crystal, symmetry, functional, remark, B/G ratio, speed of longitudinal sound waves [km/s], transverse elastic wave velocity v_t [km/s], mean sound velocity v_m [km/s], θ_D [K], theoretical minimum κ_L [W/m·K]
GaAl3N4, Pmn21, DFT (r2SCAN), -, 1.63, 9.68, 5.63, 6.24, 845, 2.4
tetragonal LaCu2Sb2O4S2, "I4/mmm, tetragonal", r²SCAN+rVV10, "metallic, and in good metals electrons carry most of the heat", 2.01, 4.52, 2.47, 2.76, 328, 0.84
Cs2RhAgH6, P-3m1, DFT (r2SCAN), -, 2.29, 2.73, 1.44, 1.61, 182, 0.45
Ni3PdAl4, P4/mmm, DFT (r2SCAN), "metallic, and in good metals electrons carry most of the heat", 2.34, 6.47, 3.37, 3.77, 485, 1.4